formula, symmetry, case, functional, ¹⁷O quadrupolar coupling constant CQ [MHz], Voronoi spin population of the atom [electrons]
theta-alumina, "C2/m, No. 12", "N_O-Si_Al, charge +1, spin 1/2, on the Al site with 4 O at a mean 1.77 Å and the O site with 3 Al at a mean 1.79 Å, about C1 symmetry, nucleus: O with 3 Al at 1.77 to 1.88 Å, 2.58 Å from the atom with the most spin", r2SCAN on HSE06 geometries, 2.55, 0.074